In experiments on S (octahedral (orthorhombic), Fddd), the density is 2.07 g/cm³ (273 K). DFT-LDA predicts that trigonal S in P3$_{1}$21 has a ρ of 2.555 g/cc, an average nearest-neighbor distance of 2.086 Å, a lattice parameter c of 4.435 Å and a S-site bond length averaged over the 2 nearest neighbours of 2.086 Å.
When ZrTiO4 (orthorhombic, Pbcn) is measured, the density is 5.15 g/cm³ (theoretical density from unit cell). GGA-PBE predicts that ZrTiO4 in Pmn21 has a ρ of 4.732 g/cc, an average nearest-neighbor distance of 2.002 Å, a lattice parameter along the a axis of 3.141 Å, a b-axis length of 9.540 Å, a lattice parameter c of 4.756 Å and a Zr-site bond length averaged over the 6 nearest neighbours of 2.101 Å.
GGA-PBE gives La2AlTaO7 in Cmmm a ρ of 6.155 g/cc, an average nearest-neighbor distance of 2.127 Å, a lattice parameter along the a axis of 7.749 Å, a b-axis length of 10.97 Å, a lattice parameter c of 3.795 Å and an Al-site bond length averaged over the 8 nearest neighbours of 2.513 Å.
GGA-PBEsol gives defect pyrochlore CsW$_{2}$O$_{6}$ (biaxially strained by -4.5% in the (001) plane) a ρ of 7.609 g/cc, an average nearest-neighbor distance of 2.038 Å, a shortest bond length from O to its first coordination sphere of 1.893 Å, a maximum first-shell bond length around oxygen of 1.921 Å and a perpendicular strain ε$_{⊥}$ along the (001) normal of 3.086 %.